A Zn atom (bonded to 4 O; to 5 O without the defect; 2.56 Å from the defect) at an O vacancy holding two H (charge 0; as two H on metals; the missing O was bonded to 4 Zn; nearest metals Zn at 1.7 Å, Zn at 2.0 Å, Zn at 2.1 Å, Zn at 2.6 Å and In at 3.1 Å) in amorphous In-Zn oxide (In:Zn = 1:5) was studied in r²SCAN (remark: such values missed their lab check; a learned potential made the glass), where its C_Q(⁶⁷Zn) equals -25.4 MHz and its EFG asymmetry parameter η equals 0.69.
Ga migration by the interstitial mechanism in CaF2 in Fm-3m (path: the lowest for long-range travel, charge +1) was studied in HSE06 (remark: not checked against measurements), where its migration energy ΔEm equals 1.60 eV.
A Sc–H defect pair (Sc(Zr)–H(i)) in monoclinic zirconia in P2_1/c (charge +1, spin 1/2, about C1 symmetry, nucleus: O with 3 Zr at 2.06 to 2.15 Å, 2.74 Å from the atom with the most spin) was studied in DD-PBE0 on HSE06 geometries (remark: a lower, rearranged state exists), where its isotropic part of the ¹⁷O hyperfine tensor equals -4.98 MHz, its electron–nuclear dipolar coupling constant T for ¹⁷O (A∥ = A_iso + 2T) equals -7.43 MHz, its nuclear quadrupole coupling constant of ¹⁷O equals 0.75 MHz and its N↑ − N↓ in the atom's Voronoi cell equals 0.042 electrons.
O-deficient monoclinic Hf0.5Zr0.5O2 (P21/c) with 1.56% of O sites vacant and uncompensated (clamped to the polar phase's (111) plane at +2% biaxial strain, in its own lowest orientation, one quasi-random Hf16Zr16O63 cell) was studied in HSE06 on r2SCAN+rVV10 geometries (remark: not checked against measurements), where its offset of the highest occupied level from that of the polar Pca2_1 film, aligned at the anions equals 0.00 eV and its conduction-band offset relative to the polar Pca21 film (anion-aligned) equals 0.08 eV.
Within RPBE on rescaled r2SCAN geometries, a substrate-free layer, 1.75 nm thick, parallel to the (100) plane of cobalt monosilicide (CoSi) in P2_13 (32 atomic layers, both faces Co/Si-terminated and cut 0.87 Å above the next Co/Si layer, with 5.2 O atoms/nm² adsorbed in an ordered layer on the top face) (remark: not checked against measurements) is found to have a surface binding energy per adsorbed O atom with respect to ½ O2 (negative if favourable, not ZPE-corrected) of -2.37 eV.
Within PBE0-D3(BJ)/SMD//B3LYP-D4, the SiH2(OSiH3)–OSiH3 + F⁻ reaction in water (Si–O cleavage, cluster model of HSQ) (3 further explicit waters, etchant at 1 mol/L, associative path) (remark: this method missed its lab check) is found to have a ΔG(separated reactants → reactant complex) at 25 °C of 33.0 kJ/mol, a Gibbs free energy of the intermediate (adduct) relative to the separated reactants at 25 °C of 28.3 kJ/mol and a free energy of the product complex with respect to the isolated reactants at 25 °C of 35.3 kJ/mol.
NH2NH on PF3-precovered Ru(0001) (2.9 PF3/nm²) (1.02 nm² cell) was studied in rev-vdW-DF2, where its shortest N-Ru distance (adsorbate N, surface Ru) equals 2.12 Å, its internal N-H bond length of the adsorbate equals 1.03 Å and its N–N bond length in the adsorbate equals 1.45 Å.
An O atom (bonded to 3 In; 3.14 Å from the defect) at interstitial H (charge -1; as a hydroxyl; nearest metals Zn at 2.6 Å, In at 2.9 Å, In at 2.9 Å, Ga at 3.0 Å and In at 3.1 Å) in amorphous mixed oxide of indium, gallium and zinc in the atomic proportions 3:1:1 was studied in r²SCAN (remark: such values missed their lab check; a learned potential made the glass; it may ionize in a larger cell; metals trap two of the electrons, and in HSE06 such forms are almost never as stable as charge +1), where its ¹⁷O quadrupole coupling C_Q (eQV_zz/h) equals 5.14 MHz and its EFG asymmetry parameter η equals 0.17.
Within r²SCAN, a F–N defect pair (F(O)–N(O)) in C-type scandium oxide (charge 0, C1 symmetry, local vibrational mode: the only one, mainly a stretch of Sc-N) (remark: its lab check passed, but had no case like this; may lie within the host's longitudinal optical band) is found to have a ν_harm(¹⁵N) − ν_harm(¹⁴N) for isotopic substitution of the defect N of -13.1 cm⁻¹.
Within HSE06 on r2SCAN+rVV10 geometries, tetragonal (P42/nmc) ZrO2 with C on 3.12% of the anion sites and compensating vacancies on 3.12% of the O sites (stress-free, Zr32C2O60 cell) (remark: not checked against measurements) is found to have a highest occupied level relative to that of the polar Pca2_1 phase, aligned at the anions of -0.09 eV and a conduction band minimum relative to that of the polar Pca21 phase (aligned at the anions) of 0.44 eV.
Within r2SCAN with half a core hole, an O atom (neighbours In at 2.09 Å (which has 6 O), In at 2.09 Å (6 O), In at 2.13 Å (6 O)) in amorphous In-Zn oxide (In:Zn = 5:1) (defect-free, quenched sample 1, 1 eV broadening, energy scale calibrated to ZnO's measured peak) (remark: not checked against measurements; a learned potential made the glass) is found to have a peak absorption cross section at the oxygen K edge (1st peak out of 3) of 0.94 Mb, a X-ray absorption cross-section σ at the 2nd of 3 O K-edge peaks of 1.01 Mb and an O K-edge absorption cross section at the 3rd of 3 peaks of 0.90 Mb.
Within optB88-vdW//rev-vdW-DF2, the step Ni(CH2CHCH2)* + O* ⟶ CH2CHCH2O* + Ni* on the Ni(111) slab (remark: the same calculation in rev-vdW-DF2 missed its lab check; only an estimate, as no saddle converged) is found to have an Ea relative to separately adsorbed reactants of 1.49 eV.
Within harmonic transition-state theory on RPBE//rev-vdW-DF2, *CCHCHCHO → *CCHCHCO + *H over Pt(111) is found to have a log10 of the rate constant of the forward reaction in s⁻¹ at 200 °C of 10.6, a log10 of the rate constant of the forward reaction in s⁻¹ at 300 °C of 11.1, a log10 of the rate constant of the forward reaction in s⁻¹ at 400 °C of 11.5 and a lg(k_rev/s⁻¹) at 300 °C, site-normalised, unit coverages of 2.4.
Within PBEsol, zinc blende BeO with Mg on 8.33% of the cation sites (stress-free, one quasi-random Be44Mg4O48 cell) (remark: not checked against measurements) is found to have an a-axis lattice constant of 3.864 Å.
The reaction O-Zr(NEtMe)3* + H2O → O-Zr(NEtMe)2(OH)* + HNEtMe (co-reactant's ligand exchange; following O-H* + Zr(NEtMe)4 → O-Zr(NEtMe)3* + HNEtMe; the grafted Zr is bonded to one O and one OH of the surface) on hydroxylated hexagonal La2O3(0001) with a surface OH concentration of 10.0 × 10¹⁴ cm⁻² (1.20 nm² cell) was studied in r2SCAN+rVV10 (remark: the saddle covers only a later part of the step), where its lower bound on ν_imag at the transition state equals 80 cm⁻¹.
dissociation of adsorbed CHC into C2* and H* on Al-terminated ZrAl3(110) (D0₂₃ structure) was studied in harmonic transition-state theory on rev-vdW-DF2 (remark: this method missed its lab check on barriers), where its log10 of the rate constant of the forward reaction in s⁻¹ at 200 °C equals 5.0, its log10 of the rate constant of the forward reaction in s⁻¹ at 300 °C equals 6.5, its log10 of the rate constant of the forward reaction in s⁻¹ at 400 °C equals 7.5 and its lg(k_rev/s⁻¹) at 300 °C, site-normalised, unit coverages equals 8.3.
The reaction O-H* + HfCl4 → O-HfCl3* + HCl (first ligand exchange) on chlorinated α-Al2O3(0001), with 5.1 terminal Cl and 5.1 bridging OH per nm² (1.37 nm² cell) was studied in r2SCAN+rVV10, where its final length of the Hf-O bond formed in the reaction equals 2.22 Å.
SiH2Cl2(ads) → SiH2Cl(ads) + Cl(ads) on Si-terminated CoSi2(111), PF3-precovered at 1.8 nm⁻² (1.12 nm² cell) was studied in rev-vdW-DF2 (remark: this method missed its lab check on clean surfaces' barriers), where its activation energy from the adsorbed reactant equals 0.70 eV, its Ea of the reverse step, with the products adsorbed apart as the reference equals 1.27 eV and its transition-state energy relative to the gas-phase reactant equals 0.28 eV.
the surface step MoO2Cl2* + Si* → MoO2Cl* + SiCl* on the Si-terminated Mo3Si(110) surface carrying 8.9 preadsorbed Si per nm² (1.35 nm² cell) was studied in harmonic transition-state theory on RPBE//rev-vdW-DF2 (remark: an adsorbed state may be short-lived; the surface itself rearranges; the layer rearranges into a higher form than its reference, and a lower one may exist; a lower path, on which other bonds change too, may exist; may be too fast, as any rise to the separated fragments isn't counted; further bonds break past the saddle), where its log10 of the forward rate constant in s⁻¹ at 200 °C, per site at unit coverages equals 3.4, its log10 of the forward rate constant in s⁻¹ at 300 °C, per site at unit coverages equals 5.0 and its log10 of the forward rate constant in s⁻¹ at 400 °C, per site at unit coverages equals 6.1.
Within HISS, a C–P defect pair (C(Si)–P(Si)) in 4H-silicon carbide (on the quasi-cubic site of Si and the quasi-cubic site of Si, net spin 1 μB at charge 0 and 0 μB at charge -1) (remark: one charge is never the lowest (negative U); from an extrapolated curve; such barriers missed their lab check, and real ones can be far lower) is found to have a classical barrier to hole trapping by the defect in charge state -1, from configuration-coordinate curves of 1.48 eV.
Vanadium on the Bi site in rhombohedral bismuth telluride (with the pure elements as reservoirs) was studied in HSE06 (remark: a hybrid suits this metal reservoir poorly; not checked against measurements), where its energy of defect formation with the Fermi level at the gap centre equals -1.21 eV, its q minimizing the formation energy E_f(q) at EF = Eg/2 above the VBM equals -1 e, its formation energy in the 0 charge state with the Fermi level at the valence band maximum equals -0.94 eV and its formation energy in the -1 charge state with the Fermi level at the valence band maximum equals -0.78 eV.
Within LAK on r2SCAN geometries, InGaZnO4 (R3m) with B on 11.1% of the Zn sites (1.4×10²¹ cm⁻³) (crystal with Ga and Zn in separate layers, periodic array of neutral dopants, at the undoped r2SCAN lattice, site symmetry m, no spin-orbit coupling) (remark: the same calculation in HSE06 missed its lab check; another form is close in energy, and other methods may prefer it) is found to have a Drude effective mass in the c direction of the dopant-free host with the same number of electrons in rigid bands of 0.518 mₑ and an optical mass tensor component normal to c for undoped host bands rigidly filled to the same electron density of 0.444 mₑ.
Within r2SCAN ΔSCF on r2SCAN+rVV10 geometries, a Cl atom (bonded to Si, and to Si of the surface; Cl-Si 2.34 Å, Cl-surface Si 2.24 Å) of intact adsorbed SiHCl3 on pristine β-Si3N4(0001) (coverage 0.67 per nm²) (remark: its lab check passed, but had no case like this; the surface is metastable, as it has a lower form; at best metastable, as a reacted form is lower) is found to have a Cl 2p3/2 core-level binding energy (CLBE, from the surface's pre-adsorption vacuum level, aligned to one measured peak) of 206.00 eV.
The ligand transfer F* + AlCl3 → Cl* + AlFCl2, which hands Cl to a top Si atom (originally bonded to 3 O and 1 F) on amorphous SiO2 film surface carrying 4.1 fluorine atoms per nm² (1.45 nm² cell) was studied in ωB97M-V//r2SCAN+rVV10 with a CCSD(T) cluster correction (remark: not checked against measurements; one patch of a glass that a learned potential made; the surface is metastable, as it has a lower form), where its adsorption energy of the reactant in the initial state, negative when bound equals -0.85 eV, its overall reaction energy, separated reactants to separated products equals 0.34 eV, its reaction energy to the adsorbed products, referenced to the separated reactants, excluding desorption equals -0.59 eV and its energy of the desorbed gaseous product relative to its adsorbed state equals 0.94 eV.